First-principles data

HSEsol run on K1 P2 Pa1 (R3̄m) finished: average volume per atom = 26.8 Å³ per atom